DFT results

rev-vdW-DF2 gives the reaction Ni(PF3)4(g) + 1/2 Si2Cl6(g) + 3/2 H2(g) → NiSi(s) + 4 PF3(g) + 3 HCl(g) (remark: this method missed its lab check, putting depositions too far uphill) a reaction energy without zero-point or thermal corrections of 3.07 eV, a Gibbs free energy of reaction at 200 °C and 1 bar partial pressure of each gas of -0.16 eV, a Gibbs free energy of reaction at 300 °C and 1 bar partial pressure of each gas of -0.77 eV and a Gibbs free energy of reaction at 400 °C and 1 bar partial pressure of each gas of -1.38 eV.
r2SCAN+rVV10 gives the etch step (*Ge)(*GeCl)(*Si)SiCl + Cl(g) → (*Ge)(*Si)SiCl2 + *GeCl• (Cl• breaking the Si-Ge dimer bond, from the Si side) on Si0.5Ge0.5(100)-(2×1), with one Cl on each dimer atom (1.22 nm² cell) (remark: one random arrangement of the alloy; without the halogen atom's spin-orbit coupling) a ZPE correction to E_ads before reaction of 0.01 eV and a ΔE_ZPE for the reaction, from isolated reactants to product of 0.03 eV.
HSE06 at r2SCAN's lattice predicts that an oxygen vacancy paired with hydrogen at an interstitial site (V_O–H_i) in bixbyite In2O3 (charge +1, C1 symmetry, local vibrational mode: the highest of 3) (remark: the H fills the vacancy) has a harmonic vibrational wavenumber of 1079 1/cm.
scalar-relativistic Hartree-Fock predicts that an isolated pair of neutral Ca and Cu atoms (lowest electronic state found, relative to the separate atoms) (remark: not checked against measurements) has an interaction potential at an internuclear distance of 0.5 Å of 1084.0 eV, an interaction potential at an internuclear distance of 0.6 Å of 564.3 eV, an interaction potential at an internuclear distance of 0.7 Å of 312.7 eV, an interaction potential at an internuclear distance of 0.8 Å of 186.4 eV, an interaction potential at an internuclear distance of 0.9 Å of 117.5 eV and an interaction potential at an internuclear distance of 1 Å of 76.30 eV.
ωB97M-V gives the gas-phase reaction S(OEt)2 → S(OH)(OEt) + C2H4 a magnitude of the imaginary vibrational frequency at the first-order saddle point of 1472 1/cm, a breaking C-H bond length in the transition state of 1.320 angstrom, a breaking O-C bond length in the transition state of 2.086 angstrom and an O-H distance of the forming bond at the TS of 1.341 angstrom.
ωB97M-V/SMD//B3LYP-D4 predicts that the aqueous cleavage of the In-N bond of In(OH)2(H2O)-NH2 (a cluster model of InN) by HF (3 further explicit waters, etchant at 1 mol/L, a path on which the metal first binds the new group) (remark: this method missed its lab check; the metal has fewer neighbors than in many solids, so may react far more easily than its film; the metal may hold too few waters; ωB97M-V's barriers on metals are below measured ones) has a ΔE‡_elec(gas) contribution to ΔG‡ (25 °C) of 37.2 kJ/mol, a solvation part of ΔG_act (continuum model, T = 25 °C) of 12.7 kJ/mol, a vibrational zero-point term in the activation Gibbs energy at T = 25 °C of -2.0 kJ/mol, a thermal enthalpy part of the Gibbs energy barrier at 25 °C of -0.5 kJ/mol and a ΔG‡ − ΔH‡ at 25 °C (entropic term, −TΔS‡) of 2.4 kJ/mol.
DFT (r2SCAN) predicts that N on O's site in amorphous In-Ga oxide (In:Ga = 3:1) (at an O site originally bonded to Ga at 1.81 Å, Ga at 1.99 Å, In at 2.10 Å) (remark: a learned potential made the glass; not checked against measurements, and a related check on crystals missed; a single hole may be bound too weakly; one site in one model; includes a lasting rearrangement of the glass) has an effective correlation energy U of -0.43 eV.
r2SCAN with HSE06 band edges gives C on O's site in rhombohedral YOF (space group R-3m) (in the growth that favours it most, with chemical potentials relative to the elements of -0.14 eV for C and -5.94 eV for O) (remark: not checked against measurements) a defect formation energy with EF halfway between the VBM and CBM of 3.77 eV.
binary-encounter-Bethe (BEB) theory on Hartree-Fock orbitals with an ωB97M-V threshold gives gaseous IO (name: iodine monoxide) (remark: not checked against measurements) a total ionisation cross section σ_ion for 70 eV electrons of 5.92 Å², a total ionisation cross section σ_ion for 100 eV electrons of 5.67 Å², a total ionisation cross section σ_ion for 200 eV electrons of 4.41 Å², a total ionisation cross section σ_ion for 500 eV electrons of 2.56 Å² and a total ionisation cross section σ_ion for 1000 eV electrons of 1.55 Å².
r2SCAN-D4//ωB97X-D3(BJ) predicts that the gas-phase dissociative electron attachment e⁻ + Hf(NMe2)(OH)2 → Hf(NMe2)(OH)⁻ + OH (remark: not checked against measurements) has a thermodynamic threshold energy at 0 K of 5.41 eV.
RPBE ΔSCF on r2SCAN+rVV10 geometries gives an O atom (bonded to C; O-C 1.14 Å; one of 2 alike) of intact adsorbed dicobalt hexacarbonyl tert-butylacetylene on bare Rh(111) (coverage 1.01 per nm²) (remark: its lab check passed, but had no case like this; at best metastable, as a reacted form is lower) an EB(O 1s) (EF = 0, calibrated to one experimental line) of 532.65 eV.
r2SCAN+rVV10 predicts that a surface Si atom (bonded to 3 Si, and to Al of the adsorbate; 0.2 Å below the adsorbate-free surface's top heavy atom; one of 2 alike) beside reacted AlMe2Cl (split into CH3AlCl (on Si) and CH3 (on Si)) on Si(100)-p(2×2) (clean, buckled dimers) (coverage 0.85 per nm²) (remark: other products may be lower) has a minimum Si–Si bond length of 2.36 angstrom, a d_max(Si–Si) of 2.41 angstrom and a r(Si_surf–Al_ads) of 2.55 angstrom.
DFT (PBEsol) gives a 5-atom Ir cluster on bare rutile TiO2(110) (lowest form found, unreacted with the surface) (remark: the same calculation in r2SCAN+rVV10 missed its lab check; depends on the slab's thickness) a cluster binding energy per atom vs. separated adatoms on the surface (positive = bound) of 2.49 eV, a dissociation energy for loss of one atom as an isolated adatom of 3.37 eV, an energy per atom relative to the bulk metal of 2.63 eV, a binding energy per atom relative to free atoms (positive = bound) of 5.75 eV and an E_frag (3 + 2 atoms, fragments adsorbed) of 3.73 eV.
DD-PBE0 gives fluorine interstitial defect in amorphous In-Ga-Zn oxide of metal composition In:Ga:Zn = 1:1:2 (at a site where it rests at charge -1 as a fluoride ion, with F bonded to Zn at 2.10 Å, In at 2.20 Å, In at 2.44 Å, Fermi level at the conduction band minimum, against ½F2) (remark: a learned potential made the glass; not checked against measurements; one site in one model) a charged-state formation energy (q = -1) of -3.84 eV.
scalar-relativistic Hartree-Fock gives a neutral Na atom interacting with a neutral Cu atom in vacuum (lowest electronic state found, head-on collision, by centre-of-mass energy) (remark: not checked against measurements) a closest-approach distance at 1 eV of 1.992 angstrom, a closest-approach distance at 3 eV of 1.698 angstrom, a closest-approach distance at 10 eV of 1.369 angstrom, a closest-approach distance at 30 eV of 1.111 angstrom, a closest-approach distance at 100 eV of 0.863 angstrom and a closest-approach distance at 300 eV of 0.635 angstrom.
transition-state theory on optB88-vdW//r2SCAN+rVV10 gives the reaction [C5H9O2]* + HfCl4 → Cl* + [C5H9O2]HfCl3* at a full inhibitor layer of pivalic acid (bound by tBuCOOH → C5H9O2* + ½ H2; 3.8 per nm²), less one molecule per cell, on bare ruthenium(0001) (1.57 nm² cell, gas at 10 Pa) (remark: not checked against measurements; an upper limit; with estimated vibrations) a log10 of the reaction probability per impingement at T = 250 °C of 0.0.
r2SCAN+rVV10 gives SiMe3Cl adsorbed on bare monoclinic HfO2(001) (coverage 0.95 per nm², reacted: split into SiC3H9 (on O) and Cl (on Hf), 1 Si-Cl bond opened) (remark: not checked against measurements; the surface is metastable, as it has a lower form; other products may be lower) a reactive adsorption energy relative to the gas-phase molecule (negative = exothermic) of -3.11 eV.
DD-r2SCAN predicts that Pd on Si's site in β-Si3N4 (space group P63/m) (net spin 2 μB at charge 0 and 3 μB at charge -1) (remark: the spin is unsure; such values missed their lab check) has a relaxation energy in charge state 0, from the equilibrium geometry of charge state -1 of 0.64 eV, an electron–phonon coupling strength (Huang–Rhys factor) in charge state 0, from the geometry of charge state -1 of 14, a ħω_eff, charge state q = 0, along the 0/-1 configuration coordinate of 34 meV, a relaxation energy in charge state -1, from the equilibrium geometry of charge state 0 of 0.80 eV, an electron–phonon coupling strength (Huang–Rhys factor) in charge state -1, from the geometry of charge state 0 of 17 and a ħω_eff, charge state q = -1, along the 0/-1 configuration coordinate of 38 meV.
ωB97M-V without VV10//ωB97X-D3(BJ) gives gaseous GeFBr (name: bromofluorogermylene) a dipole moment μ of 2.43 D.
LAK + Boltzmann transport with a constant mean free path gives La5B2N6 (space group C2/m) (r2SCAN structure, axes b < c < a) (remark: the same calculation in r2SCAN missed its lab check; so anisotropic that a polycrystal's value can lie far from the mean) a nH(295 K) from the magnitude of the mean Hall coefficient of 0.247 ×10²² cm⁻³ and a carrier Hall mobility normalised to a mean free path of 1 nm at 295 K of 3.65 cm² V⁻¹ s⁻¹.
RPBE//rev-vdW-DF2 gives AlH2(N(CH3)3) adsorbed on Pt(111) (remark: the same calculation in rev-vdW-DF2 missed its lab check; a pose with a barely broken bond is lower; some starts fell apart, so it may be short-lived) a formation energy (reference phases: Al(s), CH4(g), NH3(g), H2(g)) of 3.91 eV.
PBE0-D3(BJ)/SMD//B3LYP-D4 predicts that the aqueous cleavage of the Ga-O bond of Ga(OH)F(H2O)-OGa(OH)2(H2O) (a cluster model of Ga2O3) by H2O2 (keeping its O-O bond) (3 further explicit waters, etchant at 1 mol/L, a path on which the metal first binds the new group) (remark: this method missed its lab check; includes the metal's uptake of water; the metal may hold too few waters; forms with a further bridge, which can be much lower, were left out) has a ΔG(separated reactants → reactant complex) at 25 °C of -4.5 kJ/mol, a ΔG‡(TS1) vs. separated reactants (Ga–O formation, 25 °C) of 8.9 kJ/mol, an intermediate free energy referenced to the free reactants (bond not yet broken, entering group other than water bonded to the metal, 25 °C) of 2.8 kJ/mol, a Gibbs free energy change ΔG on going from the separated reactants to the second TS (Ga–O scission) at 25 °C of 41.4 kJ/mol and a Gibbs free energy of the product complex relative to the separated reactants at 25 °C of 4.2 kJ/mol.
hybrid DFT (HSE06) gives a C atom (bonded to 4 Si at 1.88 to 1.98 Å; 2.0 Å from the defect's centre; 1.3 Å into the 4H-SiC from the interface at the Si face (0001) of 4H-SiC) at a Si dangling bond (backed by three C) (charge -1; 0.5 Å into the 4H-SiC from the interface at the Si face (0001) of 4H-SiC) in a stack of polar-face SiO2/4H-SiC interface model 2 (remark: one small model of the interface) an IAO atomic charge of carbon in the electronic ground state of -1.05 e.
r2SCAN+rVV10 gives tricarbonyl(2,3-dimethylbutadiene)ruthenium adsorbed on bare W(110) (coverage 0.88 per nm², intact) (remark: at best metastable, as a reacted form is lower in r2SCAN+rVV10) a slab deformation energy of 0.78 eV, a molecular deformation energy on adsorption of 5.51 eV, an adsorbate-slab interaction energy, excluding deformation energies of -12.04 eV and a dispersion component of the adsorption energy from the nonlocal correlation functional of -1.17 eV.
rev-vdW-DF2 gives the AbC/AcB structure of antiparallel (AP) bilayer SnSe2 (sites lettered from the bottom, anions in capitals, in an applied vertical field D/ε0, positive upward, atoms held fixed, steps are vacuum above minus below, without the applied field's own drop) (remark: not checked against measurements) a potential step ΔV under a vertical field of 2 V/nm of 2232.0 mV.
PBEsol + Boltzmann transport with electron-phonon scattering gives CsCl-type ScAg (remark: the same calculation in r2SCAN missed its lab check on Hall coefficients for a constant mean free path) a low-field ordinary Hall constant at 295 K (positive if hole-like) of 0.475 ×10⁻¹⁰ m³/C and a phonon-limited Hall mobility μH at 295 K of 2.2 cm² V⁻¹ s⁻¹.
ωB97M-V/SMD//B3LYP-D4 predicts that aqueous Si–O scission in a SiF3-OSi(OH)3 cluster used to model SiO2 (H2O as the attacking species, ethylenediamine as the promoter) (3 further explicit waters, etchant at 1 mol/L, associative path) (remark: this method missed its lab check) has an Eel(INT3, adduct) − Eel(separated reactants) of -159.6 kJ/mol, an electronic energy of the fourth transition state relative to the separated reactants (Si-O breaks and H transfer) of -108.1 kJ/mol and an electronic energy of the exit-channel complex relative to the separated-reactant asymptote of -135.8 kJ/mol.
r2SCAN+rVV10 predicts that Pca2₁ HfO2 with Ce on 12.5% of cation sites, the dopants filling neighbouring cation planes one after another along a (stress-free, Hf28Ce4O64 cell) has a mean Bader net atomic charge on cerium of 2.41 e, a mean Bader net atomic charge on hafnium of 2.73 e and a mean Bader net atomic charge on oxygen of -1.34 e.
r2SCAN with semicore states gives an In atom (bonded to 6 O at 2.10 to 2.26 Å) in a-InGaZnO4 model prepared by cooling at 3 K/ps (defect-free, quenched sample 7) (remark: such values missed their lab check, which had only other elements; a learned potential made the glass) an indium-115 quadrupolar coupling C_Q of 215 MHz.
r2SCAN+rVV10 on rescaled r2SCAN geometries predicts that a neutral vanadium vacancy (Vac_V) in VSi2 (space group P6_222) (removed V referred to the pure element) (remark: not checked against measurements) has a ΔEf of 3.4 eV.
scalar-relativistic ωB97M-V gives a neutral Li atom interacting with a neutral Mo atom in vacuum (lowest electronic state found, head-on collision, by centre-of-mass energy) (remark: not checked against measurements) a closest-approach distance at 1000 eV of 0.3164 angstrom and a closest-approach distance at 3000 eV of 0.1823 angstrom.
DFT (r2SCAN) predicts that a free-standing (100) slab, 0.24 nm thick, of PtAl (space group P2_13) (2 atomic layers, both faces Al/Pt-terminated and cut 0.92 Å above the next Al/Pt layer) (remark: not checked against measurements) has an excess energy with respect to bulk at 0 K of 1.014 eV atom⁻¹ and an energy relative to bulk, normalised to the nominal surface area (T = 0 K) of 1.37 J/m^2.